HSE run on V3Zn6Al2Ga (space group C2/m, #12), at a pressure of 2 GPa finished: near-Fermi-level density of states (DOS, window half-width ≈ 0.4 eV) = 0.231 states/eV per atom
RPA@r2SCAN run on TaWPd2 (space group P4mm) finished: formation energy per atom = -0.11 eV/atom
r2SCAN+D3(BJ) run on In4AlGaP2As4 (space group Cm, #8) finished: reciprocal of the direction-averaged inverse hole effective mass = 0.142 m_0, ΔE_mix vs. P3m1 In2AlPAs2 and P3m1 In2GaPAs2 = 0.750 meV atom⁻¹
HSE06+D3(BJ) run on WMo3Se8 (space group P-6m2, #187) finished: atomic volume = 18.9 Å³ per atom
PET-OMat-S (machine-learned potential) run on NbMoNiAl (space group F-43m, #216) finished: polycrystalline longitudinal elastic wave velocity vl = 5.792 km s⁻¹, transverse acoustic velocity vT in polycrystalline form = 2.809 km s⁻¹, Debye temperature (elastic) = 381.1 K
GGA-PBEsol run on Rb2K2BeAsP (space group R3m), -3% uniaxial strain along [11-20], other dimensions held (remark: doubtful) finished: average high-frequency dielectric constant = 4.612, n_avg (long-wavelength limit, mean over directions) = 2.148
GGA-PBEsol run on FrScSe2 (space group R-3m) finished: Debye temperature (elastic) = 220.4 K
HSE12 run on OsRuSe4 (space group P21/c, #14) finished: calculated E_gap = 1.04 eV
r²SCAN run on MgS (space group P63mc, #186), at a pressure of 10 GPa finished: static εr = 5.6 [measured: MgS (rock salt, Fm-3m) at ambient pressure: static permittivity = 11]
GGA-PBEsol run on InNiSn (space group F-43m, #216) (remark: without LO-TO splitting) finished: highest optical phonon frequency at Γ = 180 1/cm
SevenNet-0 (machine-learned potential) run on MgBeSnPbP2As2 (space group P1, #1) finished: formation energy per atom = -0.14 eV/atom
GGA-PBEsol run on Ag2CdSiSe3Te (space group Cm) finished: lowest Γ-point phonon frequency excluding acoustic modes (imaginary reported as negative) = 25.11 1/cm
r²SCAN run on InAl2NP2 (space group P3m1, #156) finished: unit cell dimension a = 3.758 angstrom, unit cell dimension c = 9.135 angstrom, D_calc = 3.638 g/cm3, average nearest-neighbor distance ⟨dNN⟩ = 2.166 angstrom, shortest P–neighbor distance in the first coordination shell = 2.327 angstrom, maximum distance from P to its first-shell neighbors = 2.541 angstrom
r²SCAN run on Ca2LaRuO6 (space group P-1, #2) (remark: not the ground state) finished: CBM effective mass = 1.07 m_0
SevenNet-l3i5 (machine-learned potential) run on LuRu3B (space group Pm-3m) (remark: without LO-TO splitting) finished: highest optical phonon frequency at Γ = 593 1/cm
DFT-LDA run on TiAg2 (space group P4/nmm) finished: near-Fermi-level density of states (DOS, window half-width ≈ 0.2 eV) = 0.548 states/eV per atom